Computed values

HSE06 ΔSCF run on SiO₂ on (112̄0) 4H-SiC, Si atom (bonded to 4 C at 1.88 to 1.89 Å; 6.9 Å into the 4H-SiC from the interface) in a stack (remark: atoms' shifts narrowly missed their lab check; one small model of the interface; the frozen core made Si's shifts 12% too large in test molecules) finished: silicon 2p binding energy minus its average over the interior of the 4H-SiC = 0.01 eV
HSE06 ΔSCF run on SiO₂/Si(111) interface, Si atom (bonded to 4 O at 1.60 to 1.63 Å; 5.8 Å into the amorphous SiO2 from the interface) in a stack (remark: atoms' shifts narrowly missed their lab check; one small model of the interface; the frozen core made Si's shifts 12% too large in test molecules; includes this model's interface dipole) finished: Si 2p chemical shift from the average binding energy in the bulk-like region of the elemental Si = 3.89 eV
HSE06 ΔSCF on r2SCAN geometries run on Si, pair made of a substitutional germanium atom and interstitial chlorine (Ge_Si–Clᵢ), charge +1, atom: Si with 1 Cl at 2.14 Å, 2 Si at 2.30 to 2.37 Å and 1 Ge at 2.37 Å, 2.1 Å from the defect (remark: such values missed their lab check; one k-point can split like atoms by about 0.3 eV; the frozen core may make Si's shifts 10 to 20% too large) finished: Si 2p BE shift vs. pristine crystal = 1.11 eV